Calculated properties

Formula  Symmetry  Case  Functional  m_e* [m0]
Mg4Zn3O7 (magnesium zinc oxide)  Cm  ε_[001] = -1.5%, uniaxial  DFT (LDA)  0.29
Cu2HfWO6 (copper hafnium tungsten oxide)  R-3  -  DFT (LDA)  0.54